DFT results

compound  case  method  remark  result
reaction of In(OH)F(H2O)–OIn(OH)2(H2O) (model compound for In2O3) with HF and the H3O⁺ ion that cleaves the In–O linkage in water  +3 explicit H2O, 1 M etchant in already associated form, alternative to the lowest route found, entering ligand binds the metal first  ωB97M-V/C-PCM//B3LYP-D4  this method missed its lab check; the metal has fewer neighbors than in many solids, so may react far more easily than its film; the metal may hold too few waters; ωB97M-V's barriers on metals are below measured ones; forms with a further bridge, which can be much lower, were left out  Gibbs energy barrier at 25 °C (largest rise from the reactants or any minimum reached first) 43.8 kJ/mol
wet-etch step in which H2SO4 in water breaks the Si-O bond of the SiO2 cluster model Si(OSiH3)2F-OSiH3  microsolvated by 3 additional H2O, c(preassociated etchant) = 1 mol/L, associative path  ωB97M-V/C-PCM//B3LYP-D4  this method missed its lab check  Gibbs energy barrier at 25 °C (largest rise from the reactants or any minimum reached first) 77.8 kJ/mol; log10 of the Eyring rate per bond in s⁻¹ (25 °C, 1 mol/L of preassociated etchant) -0.8
Si-H bond cleavage in Si(SiH3)2(OH)-H (Si cluster model) by aqueous HF  3 additional explicit water molecules, 1 M etchant, associative mechanism  PBE0-D3(BJ)/SMD//B3LYP-D4  this method missed its lab check  Gibbs energy barrier at 25 °C (largest rise from the reactants or any minimum reached first) 62.6 kJ/mol; log10 of the Eyring rate per bond in s⁻¹ (25 °C, 1 mol/L of etchant) 1.8
reaction of Si(OSiH3)3–OH (model compound for SiO2) with H3PO4 and the H3O⁺ ion that cleaves the Si–O linkage in water  microsolvated by 3 additional H2O, c(preassociated etchant) = 1 mol/L, associative path  ωB97M-V/C-PCM//B3LYP-D4  this method missed its lab check  Gibbs energy barrier at 25 °C (largest rise from the reactants or any minimum reached first) 65.0 kJ/mol; log10 of the Eyring rate per bond in s⁻¹ (25 °C, 1 mol/L of preassociated etchant) 1.4
aqueous cleavage of the Si-Si bond of SiH2(OH)-SiH2BH3⁻ (a cluster model of boron-doped silicon) by OH⁻  3 additional explicit H₂O, etchant at 1 mol L⁻¹, alternative pathway (associative) rather than the lowest found  ωB97M-V/C-PCM//B3LYP-D4  this method missed its lab check; continuum solvation is poor at so high a charge  Gibbs energy barrier at 25 °C (largest rise from the reactants or any minimum reached first) 88.7 kJ/mol
the aqueous oxidation of the Si-H bond of Si(OH)F2-H by peracetic acid  3 further explicit waters, etchant at 1 mol/L, an alternative to the lowest path found, multistep oxidation  r2SCAN-D4/SMD//B3LYP-D4  this method missed its lab check  Gibbs energy barrier at 25 °C (largest rise from the reactants or any minimum reached first) 25.4 kJ/mol
aqueous SiH3-NHSiH3 + HF2⁻ reaction (Si–N cleavage, cluster model of hydrogen-rich nitride or polysilazane)  3 additional explicit water molecules, 1 M etchant, associative mechanism  ωB97M-V/SMD//B3LYP-D4  this method missed its lab check; ωB97M-V's Si-N barriers are far below those from measured etch rates  Gibbs energy barrier at 25 °C (largest rise from the reactants or any minimum reached first) 44.7 kJ/mol; log10 of the Eyring rate per bond in s⁻¹ (25 °C, 1 mol/L of etchant) 5.0; log10 of the second-order Eyring rate constant per bond in L mol⁻¹ s⁻¹ (25 °C, dilute limit) 5.0
reaction of H3PO4 with the zirconium silicate model compound Zr(OH)3-OSi(OH)3 to break the Zr–O bond under aqueous conditions  3 additional explicit water molecules, 1 M etchant, pathway in which the metal first binds the incoming group  PBE0-D3(BJ)/SMD//B3LYP-D4  this method missed its lab check; the metal has fewer neighbors than in many solids, so may react far more easily than its film; the metal may hold too few waters; ωB97M-V's barriers on metals are below measured ones; forms with a further bridge, which can be much lower, were left out  Gibbs energy barrier at 25 °C (largest rise from the reactants or any minimum reached first) 48.9 kJ/mol; log10 of the Eyring rate per bond in s⁻¹ (25 °C, 1 mol/L of etchant) 4.2
aqueous reaction Si(NH2)3-NH2 + HF + H3PO4 (Si–N cleavage, silicon nitride cluster model)  3 more waters included explicitly, 1 mol dm⁻³ etchant with its components already associated, proceeds associatively, not by the lowest path found  ωB97M-V/SMD//B3LYP-D4  this method missed its lab check; ωB97M-V's Si-N barriers are far below those from measured etch rates  Gibbs energy barrier at 25 °C (largest rise from the reactants or any minimum reached first) 108.0 kJ/mol
H2F3⁻-mediated Si–O bond scission in the SiO2 model cluster SiF3-OSiH3 in water  3 additional explicit water molecules, 1 M etchant, associative mechanism  PBE0-D3(BJ)/SMD//B3LYP-D4  this method missed its lab check  Gibbs energy barrier at 25 °C (largest rise from the reactants or any minimum reached first) 33.6 kJ/mol; log10 of the Eyring rate per bond in s⁻¹ (25 °C, 1 mol/L of etchant) 6.9
the aqueous cleavage of the Ge-O bond of GeF3-OGe(OH)3 (a cluster model of GeO2) by F⁻  3 further explicit waters, etchant at 1 mol/L, an alternative to the lowest path found, associative path  r2SCAN-D4/SMD//B3LYP-D4  this method missed its lab check; rough, as a constrained structure stands in for a saddle  Gibbs energy barrier at 25 °C (largest rise from the reactants or any minimum reached first) 36.8 kJ/mol
the aqueous cleavage of the Si-C bond of Si(OH)3-CH3 (a cluster model of a low-k organosilicate) by two HF  3 further explicit waters, etchant at 1 mol/L, its parts already together, associative path  ωB97M-V/SMD//B3LYP-D4  this method missed its lab check  Gibbs energy barrier at 25 °C (largest rise from the reactants or any minimum reached first) 167.6 kJ/mol; log10 of the Eyring rate per bond in s⁻¹ (25 °C, 1 mol/L of preassociated etchant) -16.6
wet-etch step in which HF in water breaks the Si-O bond of the SiO2 cluster model Si(OH)3-OSi(OSiH3)3  3 additional explicit water molecules, 1 M etchant, associative mechanism  PBE0-D3(BJ)/SMD//B3LYP-D4  this method missed its lab check  Gibbs energy barrier at 25 °C (largest rise from the reactants or any minimum reached first) 63.0 kJ/mol; log10 of the Eyring rate per bond in s⁻¹ (25 °C, 1 mol/L of etchant) 1.8
the aqueous oxidation of the Si-P bond of SiH2(OH)-PH2 (a cluster model of phosphorus-doped silicon) by peracetic acid  3 further explicit waters, etchant at 1 mol/L, an alternative to the lowest path found, multistep oxidation  LC-ωPBE-D3(BJ)/SMD//B3LYP-D4  this method missed its lab check  Gibbs energy barrier at 25 °C (largest rise from the reactants or any minimum reached first) 111.1 kJ/mol
the aqueous cleavage of the Si-N bond of Si(NH2)3-NHSiH3 (a cluster model of silicon nitride) by two HF  3 further explicit waters, etchant at 1 mol/L, its parts already together, associative path  r2SCAN-D4/SMD//B3LYP-D4  this method missed its lab check; probably overstates the barrier, as another protonated group would leave first; ωB97M-V's Si-N barriers are far below those from measured etch rates  Gibbs energy barrier at 25 °C (largest rise from the reactants or any minimum reached first) 46.0 kJ/mol; log10 of the Eyring rate per bond in s⁻¹ (25 °C, 1 mol/L of preassociated etchant) 4.7
wet-etch step in which HCl in water breaks the Al-O bond of the Al2O3 cluster model AlF2(H2O)-OAl(OH)2(H2O)  with 3 extra waters treated explicitly, 1 mol L⁻¹ preassembled etchant, metal first coordinates the incoming group  PBE0-D3(BJ)/SMD//B3LYP-D4  this method missed its lab check; the metal has fewer neighbors than in many solids, so may react far more easily than its film; the metal may hold too few waters; ωB97M-V's barriers on metals are below measured ones; forms with a further bridge, which can be much lower, were left out  Gibbs energy barrier at 25 °C (largest rise from the reactants or any minimum reached first) 50.1 kJ/mol; log10 of the Eyring rate per bond in s⁻¹ (25 °C, 1 mol/L of preassociated etchant) 4.0
Ge-Ge scission by H2O(l) (Ge model cluster: Ge(GeH3)(OH)2-GeH3)  microsolvated by 3 additional waters, in pure water, associative channel  ωB97M-V/SMD//B3LYP-D4  this method missed its lab check; ωB97M-V's barriers for Ge and SiGe are far above those from measured etch rates  Gibbs energy barrier at 25 °C (largest rise from the reactants or any minimum reached first) 135.7 kJ/mol; log10 of the Eyring rate per bond in s⁻¹ (25 °C, in pure water) -11.0
the aqueous cleavage of the Si-N bond of Si(OH)3-NH2 (a cluster model of silicon nitride) by HCl  3 further explicit waters, etchant at 1 mol/L, its parts already together, associative path  LC-ωPBE-D3(BJ)/SMD//B3LYP-D4  this method missed its lab check; ωB97M-V's Si-N barriers are far below those from measured etch rates  Gibbs energy barrier at 25 °C (largest rise from the reactants or any minimum reached first) 47.3 kJ/mol; log10 of the Eyring rate per bond in s⁻¹ (25 °C, 1 mol/L of preassociated etchant) 4.5
attack by HF2⁻(aq) on the SiON model cluster Si(OSiH3)2(NH2)-OSiH3 with rupture of the Si–O bond  3 additional explicit water molecules, 1 M etchant, associative mechanism  ωB97M-V/C-PCM//B3LYP-D4  this method missed its lab check; probably overstates the barrier, as another protonated group would leave first  Gibbs energy barrier at 25 °C (largest rise from the reactants or any minimum reached first) 73.9 kJ/mol; log10 of the Eyring rate per bond in s⁻¹ (25 °C, 1 mol/L of etchant) -0.2
the aqueous cleavage of the Ge-Si bond of Ge(GeH3)(SiH3)(OH)-SiH3 (a cluster model of SiGe) by water  3 further explicit waters, in pure water, an alternative to the lowest path found, direct path with no adduct  r2SCAN-D4/SMD//B3LYP-D4  this method missed its lab check; rough, as a constrained structure stands in for a saddle; ωB97M-V's barriers for Ge and SiGe are far above those from measured etch rates  Gibbs energy barrier at 25 °C (largest rise from the reactants or any minimum reached first) 164.9 kJ/mol
wet-etch step in which H2SO4 in water breaks the Si-O bond of the SiO2 cluster model SiF3-OSi(OH)3  microsolvated by 3 additional H2O, c(preassociated etchant) = 1 mol/L, associative path  PBE0-D3(BJ)/SMD//B3LYP-D4  this method missed its lab check  Gibbs energy barrier at 25 °C (largest rise from the reactants or any minimum reached first) 64.1 kJ/mol; log10 of the Eyring rate per bond in s⁻¹ (25 °C, 1 mol/L of preassociated etchant) 1.6
wet-etch step in which aqueous F⁻ breaks the Si-Ge bond of the SiGe cluster model SiH3-GeH3  3 additional explicit water molecules, 1 M etchant, associative mechanism  PBE0-D3(BJ)/SMD//B3LYP-D4  this method missed its lab check; ωB97M-V's barriers for Ge and SiGe are far above those from measured etch rates  Gibbs energy barrier at 25 °C (largest rise from the reactants or any minimum reached first) 76.6 kJ/mol; log10 of the Eyring rate per bond in s⁻¹ (25 °C, 1 mol/L of etchant) -0.6
aqueous oxidation of the Si-H bond of Si-H on the dimer of a nine-atom cage cut from Si(100) and capped with H (a cluster model of silicon) by H2O2  3 additional explicit water molecules, 1 M etchant, single-step oxidation, alternative to the lowest pathway found  ωB97M-V/C-PCM//B3LYP-D4  this method missed its lab check; probably too high, as this functional overestimates saddles with a long O-O bond  Gibbs energy barrier at 25 °C (largest rise from the reactants or any minimum reached first) 175.4 kJ/mol
aqueous Si etch reaction in which water assisted by NH2(CH2)2NH2 splits the Si-Si bond of the model cluster Si(OH)3-SiH3  3 additional explicit water molecules, 1 M etchant, associative mechanism  ωB97M-V/SMD//B3LYP-D4  this method missed its lab check  Gibbs energy barrier at 25 °C (largest rise from the reactants or any minimum reached first) 51.3 kJ/mol; log10 of the Eyring rate per bond in s⁻¹ (25 °C, 1 mol/L of etchant) 3.8; log10 of the second-order Eyring rate constant per bond in L mol⁻¹ s⁻¹ (25 °C, dilute limit) 4.2
attack of H2O2 on the oxidized germanium nitride surface model Ge(OH)3-NHGe(OH)3 in water that cleaves Ge–N and leaves O–O intact  3 additional explicit H₂O, etchant at 1 mol L⁻¹, alternative pathway (associative) rather than the lowest found  r2SCAN-D4/SMD//B3LYP-D4  this method missed its lab check  Gibbs energy barrier at 25 °C (largest rise from the reactants or any minimum reached first) 33.2 kJ/mol
aqueous reaction of water with the TiO2 model cluster Ti(OH)2F-OTi(OH)3 that breaks the Ti–O bond  hydrolyzed in pure water, 3 more waters included explicitly  ωB97M-V/SMD//B3LYP-D4  this method missed its lab check; the metal has fewer neighbors than in many solids, so may react far more easily than its film; the metal may hold too few waters; ωB97M-V's barriers on metals are below measured ones; forms with a further bridge, which can be much lower, were left out  Gibbs energy barrier at 25 °C (largest rise from the reactants or any minimum reached first) 41.9 kJ/mol; log10 of the Eyring rate per bond in s⁻¹ (25 °C, in pure water) 5.5
oxidation of the Si-Sn bond in the SiGeSn cluster model SiF3-SnH3 by aqueous peracetic acid  microsolvated by 3 additional H2O, c(etchant) = 1 mol/L, oxidation in multiple steps  LC-ωPBE-D3(BJ)/SMD//B3LYP-D4  this method missed its lab check  Gibbs energy barrier at 25 °C (largest rise from the reactants or any minimum reached first) 54.6 kJ/mol; log10 of the Eyring rate per bond in s⁻¹ (25 °C, 1 mol/L of etchant) 3.2
aqueous cleavage of the Si-N bond of Si(OPO(OH)2)(OH)2-NHSiH3 (a cluster model of nitride in phosphoric acid) by water  microsolvated by 3 additional waters, in pure water, associative channel  ωB97M-V/C-PCM//B3LYP-D4  this method missed its lab check; ωB97M-V's Si-N barriers are far below those from measured etch rates  Gibbs energy barrier at 25 °C (largest rise from the reactants or any minimum reached first) 34.7 kJ/mol; log10 of the Eyring rate per bond in s⁻¹ (25 °C, in pure water) 6.7
the aqueous cleavage of the Hf-N bond of Hf(NH2)3-NHHf(NH2)3 (a cluster model of a nitrogen-rich nitride of Hf) by H3PO4  3 further explicit waters, etchant at 1 mol/L, a path on which the metal first binds the new group  LC-ωPBE-D3(BJ)/SMD//B3LYP-D4  this method missed its lab check; another path, with a much lower barrier, may be taken instead; the metal has fewer neighbors than in many solids, so may react far more easily than its film; the metal may hold too few waters; ωB97M-V's barriers on metals are below measured ones; forms with a further bridge, which can be much lower, were left out  Gibbs energy barrier at 25 °C (largest rise from the reactants or any minimum reached first) 81.9 kJ/mol; log10 of the Eyring rate per bond in s⁻¹ (25 °C, 1 mol/L of etchant) -1.5
aqueous cleavage of the Si-O bond of SiH(OSiH3)2-OSiH3 (a cluster model of hydrogen silsesquioxane) by acid hydrolysis with H3O⁺  3 additional explicit water molecules, 1 M etchant, associative mechanism  ωB97M-V/C-PCM//B3LYP-D4  this method missed its lab check; probably too high, as the hydronium must stay beside the bond  Gibbs energy barrier at 25 °C (largest rise from the reactants or any minimum reached first) 91.4 kJ/mol; log10 of the Eyring rate per bond in s⁻¹ (25 °C, 1 mol/L of etchant) -3.2
aqueous oxidation of the Si-Si bond of SiH-Si across the dimer of a nine-atom cage cut from Si(100) and capped with H (a cluster model of silicon) by H2O2  microsolvated by 3 additional H2O, c(etchant) = 1 mol/L, oxidation in multiple steps  LC-ωPBE-D3(BJ)/SMD//B3LYP-D4  this method missed its lab check  Gibbs energy barrier at 25 °C (largest rise from the reactants or any minimum reached first) 138.6 kJ/mol; log10 of the Eyring rate per bond in s⁻¹ (25 °C, 1 mol/L of etchant) -11.5
Si-N bond breaking by H2O (aqueous, Si3N4 cluster model Si(OH)2F-NHSiH3)  microsolvated by 3 additional waters, in pure water, associative channel  PBE0-D3(BJ)/SMD//B3LYP-D4  this method missed its lab check; ωB97M-V's Si-N barriers are far below those from measured etch rates  Gibbs energy barrier at 25 °C (largest rise from the reactants or any minimum reached first) 51.3 kJ/mol; log10 of the Eyring rate per bond in s⁻¹ (25 °C, in pure water) 3.8